DFT results

Crystal & System & Functional & Remark & Quadrupole coupling C_Q of ¹¹⁵In [MHz] & Field-gradient asymmetry η \\
\hline
low-density a-InGaZnO4 model with ρ = 4.75 g·cm⁻³ & In atom (neighbours O at 2.04, 2.16, 2.16 and 2.24 Å; H at 1.82 Å; nearest metal In at 3.04 Å; 1.66 Å from the defect) at an O vacancy holding one H (charge +1; as H on metal; the missing O was bonded to 2 In and 1 Zn; nearest metals In at 1.7 Å, In at 2.4 Å, Ga at 3.1 Å, Zn at 3.3 Å and In at 3.6 Å) & DFT-r2SCAN & such values missed their lab check, which had only other elements; a learned potential made the glass & -298 & 0.64 \\